DFT results

When the gas-phase reaction Si(OMe)3(OtBu) → Si(OMe)3 + OtBu is calculated with PBE0-D3(BJ) (remark: not checked against measurements), the bond dissociation enthalpy at 298 K is 497.9 kJ/mol and the reaction entropy at 298 K and 1 bar is 199 J/(mol K).
When the gas-phase dissociative ionization e⁻ + SnF4(PMe3) → SnF4 + PMe3⁺ + 2 e⁻ is calculated with ωB97M-V//ωB97X-D3(BJ) (remark: not checked against measurements), the thermochemical threshold energy at 0 K is 9.18 eV.